{"formula": "Ca-Cu compound CaCu", "sg": "R3̄m", "xc": "r2SCAN+rVV10", "absorption cross section per unit volume of a small sphere in water from 400 to 700 nm [μm²/μm³]": 47, "absorption cross section per unit volume of a small sphere in water from 700 to 1350 nm [μm²/μm³]": 5.6}